Simulation summary

[HSE06] Cs2Sr3Cl8 [C2/m, #12]: computed minimum direct energy gap = 6.64 eV
[r2SCAN] Zr5SnSb3 [P63/mcm], (11-22) surface: surface formation energy = 1.08 J/m^2
[r2SCAN] Ca8ZrTi7O24 [I4/m], (110) surface: surface formation energy = 1.14 J/m^2
[r²SCAN+rVV10] LiGaSe2 [Pna21]: computed minimum direct energy gap = 2.75 eV [observed: band gap = 3.34 eV (single crystal, 298 K)]
[r2SCAN] Heusler Pd2MnAl (remark: the magnetic order is undecided): maximum magnetic moment on an individual atom = 4.07 μ_B, magnetization = 0.88 T, absolute DOS spin polarization at E_F = 19 %, energy of the lowest non-ferromagnetic order relative to the ferromagnetic state = 0.0 meV per magnetic atom [observed: Pd2MnAl (cubic, Pm-3m): ordered moment = 4.4 μB (for Mn, 4.2 K)]
[r2SCAN] Mg2Pt3Sn2(0001) surface [R3m, #160]: surface formation energy = 0.83 J/m^2
[r2SCAN] GdZrP(001) surface [I4/mmm, #139]: electron work function = 2.94 eV
[r²SCAN, with faces that a learned potential relaxed and DFT didn't] Sr2Cu(BO3)2 [P21/c]: E_f (5 nm NP, from slabs relaxed by MLIP, not DFT) = -2.527 eV per atom
[HSE06] Sr6ZrO8 [Fm-3m, #225]: net magnetic moment μ = 0.00 μ_B/atom
[r2SCAN] Cs16SF15 [Fm-3m], (100) surface (remark: perhaps lowered by a distortion): surface formation energy = 0.18 J/m^2
[RPBE] Pd4B(021) surface [C2/c, #15]: surface formation energy = 1.14 J/m^2
[RPBE] NiIrSi(210) surface [Pnma, #62]: CO adsorption energy (RPBE) = -1.85 eV
[r²SCANh] Y8Sc18SnN27 [P-3m1, #164]: net magnetic moment μ = 0.00 μ_B/atom
[r2SCAN] ScNiGa2 [Cmcm, #63]: elongation of the equilibrium morphology = 1.04, flatness of the minimum-surface-energy crystal shape = 1.095, Wulff area ratio A_{hkl}/A_total for the dominant form = 35 %, surface energy weighted by Wulff facet area fractions = 1.61 J/m^2, 5 nm particle formation energy = -0.493 eV per atom, Wulff crystal sphericity = 0.96
[r²SCAN+U] Ba2CeMnO5 [Imma, #74]: ρ = 5.88 g/cm^3, energy relative to the most stable decomposition products = 10 meV atom⁻¹
[r²SCAN+rVV10] AlSiO3(10-10) surface [P-31m, #162]: semilocal electron affinity χ = E_vac − E_C = 0.45 eV, semilocal ionisation potential IP = E_vac − E_V = 6.28 eV
[r²SCAN+rVV10] LiPdBi2 [P-3m1, #164]: enthalpy of formation = -0.36 eV per atom
[r²SCAN+rVV10] Ca2AuN(010) surface [Cmcm, #63]: electron work function = 3.99 eV
[r²SCAN+rVV10] AuScS2 [R-3m, #166] (remark: with spin-orbit coupling): energy relative to the most stable decomposition products = 50 meV atom⁻¹
[r2SCAN] Ta5Ga3B [P63/mcm, #193]: V/N = 15.3 Å³/atom
[r2SCAN] Y5Si3N9 [Cmce], (110) surface: ionization potential = 4.62 eV
[the study of doping limits (r²SCAN, against HSE06's band edges)] rocksaline MgMoN2: E_C − E_F at the n-type doping limit = -0.33 eV, VBM-referenced Fermi energy at the hole-doping limit = -1.79 eV, doping limit (lesser of n-type and p-type) = -1.79 eV
[r2SCAN] AgMoO2(AsO4) [Pnma, #62], (001) facet: ionization potential = 7.52 eV
[r2SCAN] cubic Ca3N2: V/N = 18.5 Å³/atom
[r2SCAN] ScZrSb(112) surface [I4/mmm, #139]: electron work function = 3.71 eV
[r2SCAN] Mn2Pd3 [I4/mmm], (001) surface (remark: on (001), next to Pd): kinetic barrier to dissociative adsorption of O2 gas with the r2SCAN meta-GGA = 0.03 eV, kinetic barrier to dissociation of surface-bound O2 with the r2SCAN meta-GGA = 0.666 eV, r2SCAN TS energy for O2 dissociation relative to the gas-phase molecule and clean surface = 0.03 eV, r2SCAN dissociative adsorption energy of O2 (adjacent fragments) = -0.35 eV
[r2SCAN] GeMoO4(101) surface [I41md, #109]: surface formation energy = 0.92 J/m^2
[r²SCAN+rVV10] SrMg2Pt [Cmcm, #63]: ρ = 5.60 g/cm^3, energy relative to the most stable decomposition products = -15 meV atom⁻¹, atomization energy per atom = 3.54 eV per atom, DOS at the Fermi level = 0.54 per eV per atom
[r²SCAN+rVV10] Sr2ZrN2 [P-3m1, #164]: single-layer E_vac − E_VBM (E_vac − E_F for a metal) = 3.82 eV, vacuum potential step across an isolated monolayer = 0.00 eV, computed bandgap difference ΔE_g (isolated layer minus bulk crystal) = 0.00 eV, areal magnetization of an isolated monolayer = 0 μB per nm², exfoliation energy = 84.0 meV/Å²
[r2SCAN] CrMn8Ni9Al18(110) surface [C2/m, #12]: surface formation energy = 1.93 J/m^2
[G0W0 with spin-orbit coupling] K2TeS3 [P-3, #147]: computed band-gap energy = 4.40 eV
[r2SCAN] Hf3MnFe8 [R3m, #160]: elastic shear modulus = 93 GPa, modulus of elasticity = 233 GPa